First-principles data

When an O atom (bonded to 3 In and 1 Ga; 3.40 Å from the defect) at interstitial H (charge +1; as a hydroxyl; nearest metals Ga at 2.4 Å, Ga at 2.6 Å, Ga at 2.6 Å, In at 2.6 Å and In at 2.9 Å) in amorphous 3:2:1 indium-gallium-zinc oxide is calculated with HSE06 on r2SCAN geometries (remark: such values missed their lab check; a learned potential made the glass), the ¹⁷O QCC (C_Q) is 2.50 MHz.
When an O atom (bonded to 2 In and 2 Zn at 2.09 to 2.26 Å) in amorphous 5:1:6 indium-gallium-zinc oxide (defect-free quenched configuration #5) is calculated with LAK on r2SCAN geometries (remark: such values missed their lab check; a learned potential made the glass), the ¹⁷O QCC (C_Q) is 4.41 MHz.
We ran r2SCAN on an O atom (bonded to 2 In and 2 Zn; 2.61 Å from the defect) at an O vacancy holding one H (charge -1; as H on metal; the missing O was bonded to 3 In and 1 Zn; nearest metals In at 2.2 Å, In at 2.2 Å, Zn at 2.3 Å, In at 2.3 Å and In at 3.1 Å) in amorphous In-Zn-O with In:Zn = 1:2 (remark: such values missed their lab check; a learned potential made the glass; it may ionize in a larger cell; metals trap two of the electrons, and in HSE06 such forms are almost never as stable as charge +1) and found that its ¹⁷O QCC (C_Q) is 2.08 MHz and its quadrupolar asymmetry is 0.66.
When an O atom (bonded to 1 Ga and 3 Zn; 3.40 Å from the defect) at an O vacancy (charge 0; the missing O was bonded to 4 Zn; nearest metals Zn at 1.6 Å, Zn at 1.7 Å, Zn at 1.9 Å, Zn at 2.4 Å and Zn at 3.1 Å) in amorphous Ga-Zn-O with Ga:Zn = 1:5 is calculated with r2SCAN (remark: such values missed their lab check; a learned potential made the glass), the ¹⁷O QCC (C_Q) is 4.99 MHz and the quadrupolar asymmetry is 0.43.